Simulation summary

At the rev-vdW-DF2 level, Mo(C₂H₄)Cl₄(ads) on Mo(110) (remark: some starts fell apart, so it may be short-lived) shows a shortest Mo(adsorbate)–Mo(surface) bond length of 2.60 Å, a d_min(Cl–Mo), adsorbate Cl to surface Mo of 2.50 Å, a longest molybdenum-carbon bond length in the adsorbate of 2.42 Å, a r(C–C) within the adsorbate of 1.38 Å and a longest molybdenum-chlorine bond length in the adsorbate of 2.69 Å.
At the rev-vdW-DF2 level, Mo(HBr)NBr adsorbed on Mo/N-terminated β-Mo2N(001) (remark: some starts fell apart, so it may be short-lived) shows a shortest Mo(adsorbate)–Mo(surface) bond length of 2.46 Å, a d_min(Br–Mo), adsorbate Br to surface Mo of 2.67 Å, a d_min(N–Mo), adsorbate N to surface Mo of 2.08 Å, a longest molybdenum-bromine bond length in the adsorbate of 2.64 Å, an intra-adsorbate Br–H bond length of 1.49 Å and an intra-adsorbate Mo–N bond length of 1.80 Å.